First-principles data

r²SCAN+rVV10 gives the band of the rock of CH3 bonded to Pt (mixed with the bend of CH bonded to two C and Pt; 5 modes per cell) at the reacting site after the step Pt(MeCp)Me3 → Pt(MeCp)Me2* + Me* on Ru(0001), with a quarter layer of O in hcp hollows (2×2) (1.0 nm² surface cell) (remark: such values missed their lab check in r2SCAN+rVV10; the product may have lower forms) an ω_harm (lowest mode of the band) of 821 cm^-1 and a maximum harmonic wavenumber among the band's modes of 857 cm^-1.